{"formula": "baddeleyite (zirconium dioxide)", "case": "defect pair of Ti substituting for Zr and N substituting for O (Ti_Zr–N_O), charge +2, spin 1/2, on the O site with 3 Zr at a mean 2.09 Å, about C1 symmetry, nucleus: O with 3 Zr at 2.05 to 2.14 Å, 2.83 Å from the atom with the most spin", "xc": "HSE06", "smallest-magnitude principal value of the ¹⁷O hyperfine tensor [MHz]": -2.27, "intermediate-magnitude principal value of the ¹⁷O hyperfine tensor [MHz]": -2.31, "¹⁷O HFC principal value A_ii (greatest in magnitude) [MHz]": -10.5, "core contribution to the ¹⁷O Fermi contact term [MHz]": 2.03}
{"formula": "HfZrO4", "sg": "Pc", "case": "Al on Zr's site next to C on O's site, polar orthorhombic phase, Hf and Zr in alternate (001) planes, charge 0, spin 1/2, on the O site with 1 Hf and 2 Zr at a mean 2.11 Å, about C1 symmetry, nucleus: O with 1 C at 1.48 Å, 1 Zr at 2.11 Å and 2 Hf at 2.21 to 2.84 Å, 1.48 Å from the atom with the most spin", "xc": "HSE06", "smallest-magnitude principal value of the ¹⁷O hyperfine tensor [MHz]": 4.42, "intermediate-magnitude principal value of the ¹⁷O hyperfine tensor [MHz]": 6.47, "¹⁷O HFC principal value A_ii (greatest in magnitude) [MHz]": -26.3, "core contribution to the ¹⁷O Fermi contact term [MHz]": 7.27}